DFT results

| Compound | Symmetry | System | Theory | Remark | Result |
|---|---|---|---|---|---|
| wurtzite aluminium nitride | - | S at the N position adjacent to Sc at the Al position, charge +1, atom: Sc with 4 N at 2.02 to 2.38 Å and 1 S at 2.42 Å, part of the defect | HSE06 ΔSCF on r2SCAN geometries | such values missed their lab check, which had only other elements | Sc 2p XPS chemical shift vs. Sc on the Al site (q = 0) 0.36 eV |
| hafnium(IV) carbide | No. 225 | one excess Sb atom, kick-out configuration on an C site | r2SCAN | - | q_Bader(Sb) -0.96 e; local magnetic moment on Sb 0 μB; trace of the relaxation volume tensor 33.0 Å³; closest Sb-Hf contact 2.57 Å; closest Sb-C contact 2.71 Å |
| polar o-Hf0.5Zr0.5O2 co-doped on the cation sublattice with Y (6.25%) and Ta (6.25%) | - | ε = +2% (biaxial), (001) film, Hf14Zr14Y2Ta2O64 SQS supercell, uniform P reversal, oxygen moving across the cation planes via a Pbcm structure | HSE06 on r2SCAN+rVV10 geometries | - | theoretical band gap (at the transition state) 5.00 eV |
| cubic yttrium sesquioxide | No. 206 | Ca at the Y position adjacent to N at the O position, most stable geometry for each charge state | HSE06 | the supercell may bias an open shell's anisotropy; not checked against measurements | lowest principal value of the defect elastic dipole, q = -1, Fermi energy at the valence-band maximum (expansion positive) 4.4 eV; middle eigenvalue of the elastic dipole tensor, charge state -1, EF at the valence band maximum (positive for lattice expansion) 5.7 eV; highest elastic dipole principal value for the defect with charge -1, Fermi level at the top of the valence band (expansion positive) 8.1 eV |